Calculated properties

[LAK with a full core hole on r2SCAN geometries] amorphous InGaZnO₄, mean spectrum of 64 random O atoms, pristine, broadened by 1 eV, energies aligned to the experimental peak of ZnO (remark: not checked against measurements; a learned potential made the glass): absorption cross-section at the only O K-edge peak = 0.90 Mb